Simulation summary

We ran DFT-r2SCAN on hexagonal NbYB₄ in No. 191 and found that its resistivity–mean free path product along the worst axis is 30.9 ×10⁻¹⁶ Ω m².
We ran DFT-r2SCAN on trigonal ZrSc₃C₂S₂ in No. 156 and found that its resistivity–mean free path product along the worst axis is 187 ×10⁻¹⁶ Ω m².
When monoclinic Sn₄Pd₂La₃ in No. 12 is calculated with DFT-r2SCAN, the resistivity–mean free path product along the worst axis is 64.6 ×10⁻¹⁶ Ω m².
We ran r2SCAN+rVV10 on LaIn4SnS8 in R3m and found that its resistivity–mean free path product along the worst axis is 91.4 ×10⁻¹⁶ Ω m².
When tetragonal Al₂PdIr in No. 123 is calculated with DFT-r2SCAN, the resistivity–mean free path product along the worst axis is 16.4 ×10⁻¹⁶ Ω m².
We ran DFT-r2SCAN on monoclinic Ru₂Si in No. 8 and found that its resistivity–mean free path product along the worst axis is 27.8 ×10⁻¹⁶ Ω m².
We ran r2SCAN+U on Sr3CaFe4O12 in P4/mmm and found that its resistivity–mean free path product along the worst axis is 31.1 ×10⁻¹⁶ Ω m² and its charge-current spin polarization Pj is 100 %.
When monoclinic GaPd₈V₂ in No. 12 is calculated with DFT-r2SCAN, the resistivity–mean free path product along the worst axis is 24.9 ×10⁻¹⁶ Ω m².